[LAK + Landauer transport] bcc Ta(110) / MnP-type NiSi(010) junction, listed from the bottom up, matched at 11:3 surface cells, strained by up to 0.8%, each crystal's close-packed rows turned from the last one's by 7° (remark: the same calculation in r2SCAN missed its lab check on sharp joins of pure metals; an idealized interface; a lower structure may exist): specific resistance = 2.26 fΩ m², mean electron reflection probability (incident from the lower Ta) = 82.3 %, mean electron reflection probability (incident from the upper NiSi) = 47.7 %, Landauer conductance per area = 0.2880 ×10¹⁵ S/m²
[PBEsol + Landauer transport] the Σ79 (11 1 6)[11-2] symmetric tilt grain boundary in bcc W (remark: the same calculation in r2SCAN missed its lab check): specific resistance = 1.22 fΩ m², mean electron reflection probability = 53.1 %, Landauer conductance per area = 0.4351 ×10¹⁵ S/m²